Computed values

formula  case  method  remark  ΔE_elec(singlet − triplet) [eV]
gaseous MoCl3(NH2)  name: amidotrichloromolybdenum  ωB97M-V//ωB97X-D3(BJ)  the singlet is spin-contaminated, so the true gap is probably about twice this  0.26
gaseous ZrMe⁻  triplet, anion of: methylzirconium  r2SCAN-D4//ωB97X-D3(BJ)  the singlet is spin-contaminated, so the true gap is probably about twice this  0.22
gaseous Ni(dmap)⁺  triplet, cation of: (1-dimethylamino-2-propoxo)nickel  r2SCAN-D4//ωB97X-D3(BJ)  the singlet is spin-contaminated, so the true gap may differ much  0.28
gaseous Sn(NMe2)⁻  triplet, anion of: (dimethylamido)tin  B2GP-PLYP-D3(BJ)//ωB97X-D3(BJ)  the singlet is spin-contaminated, so the true gap is probably about twice this  0.18
gaseous MoCl2Br⁺  triplet, cation of: bromodichloromolybdenum  B2GP-PLYP-D3(BJ)//ωB97X-D3(BJ)  the singlet is spin-contaminated, so the true gap is probably about twice this  0.25
gaseous TaBr2⁻  triplet, anion of: tantalum dibromide  PBE0-D3(BJ)//ωB97X-D3(BJ)  the singlet is spin-contaminated, so the true gap is probably about twice this; a ground state's spin is unsure  0.21
gaseous OsOCl⁺  triplet, cation of: chlorooxoosmium  B2GP-PLYP-D3(BJ)//ωB97X-D3(BJ)  the singlet is spin-contaminated, so the true gap may differ much; a ground state's spin is unsure  -0.04
gaseous PdF2  name: palladium difluoride  B2GP-PLYP-D3(BJ)//ωB97X-D3(BJ)  the singlet is spin-contaminated, so the true gap may differ much; a ground state's spin is unsure  0.10